Simulation summary

With r²SCAN, we obtain for potassium europium double molybdate (KEuMo2O8) (P-1, triclinic) (at 300 K) a lattice thermal conductivity of 1.5 W/mK, a kL (no isotope scattering) of 1.5 W/mK, a lattice contribution to the thermal conductivity with 100 nm grains of 1.3 W/mK, a phonon thermal diffusivity of 0.69 mm²/s, a CV of 2.19 MJ/(m³ K) and an anharmonic phonon linewidth as a percentage of phonon frequency (weighted by heat capacity) of 3.0.
Calculations on Na2O7P2Pd (C2/c, monoclinic) (at 300 K) with r²SCAN yield a lattice thermal conductivity of 2.0 W/mK, a kL (no isotope scattering) of 2.0 W/mK, a lattice contribution to the thermal conductivity with 100 nm grains of 1.7 W/mK, a phonon thermal diffusivity of 0.92 mm²/s, a CV of 2.19 MJ/(m³ K) and an anharmonic phonon linewidth as a percentage of phonon frequency (weighted by heat capacity) of 3.0.
With r2SCAN+rVV10, we obtain for B2Se6Sr3 (C2/c, monoclinic) (at 600 K) a lattice thermal conductivity of 0.69 W/mK, a kL (no isotope scattering) of 0.69 W/mK, a lattice contribution to the thermal conductivity with 100 nm grains of 0.62 W/mK, a phonon thermal diffusivity of 0.45 mm²/s, a CV of 1.53 MJ/(m³ K) and an anharmonic phonon linewidth as a percentage of phonon frequency (weighted by heat capacity) of 5.5.
With r²SCAN, we obtain for AlCu2GaS4 (I-42m, tetragonal) (at 600 K) a lattice thermal conductivity of 4.0 W/mK, a kL (no isotope scattering) of 4.0 W/mK, a lattice contribution to the thermal conductivity with 100 nm grains of 2.2 W/mK, a phonon thermal diffusivity of 1.8 mm²/s, a CV of 2.17 MJ/(m³ K) and an anharmonic phonon linewidth as a percentage of phonon frequency (weighted by heat capacity) of 5.7.